Calculated properties

La2MnVO6 (C2/m) | r²SCAN+rVV10 | ΔHf: -3.19 eV atom⁻¹
tetragonal Re2BeSi3 (I41md) | r2SCAN meta-GGA | ΔHf: -0.44 eV atom⁻¹
rhombohedral NaEuCl3 (R3c) | r²SCAN+rVV10 | ΔHf: -2.50 eV atom⁻¹
BaNi2P4 (C2/m), no spin | r2SCAN meta-GGA | ΔHf: -0.70 eV atom⁻¹